Within PET-MAD-S 1.6 (machine-learned potential), Ti5C2N3 [I4/mmm] (-1% biaxial strain parallel to (110)) is found to have a ΔE vs. the undeformed cell of 3.868 meV per atom and an average in-plane stress (tensile positive) of -6.439 GPa.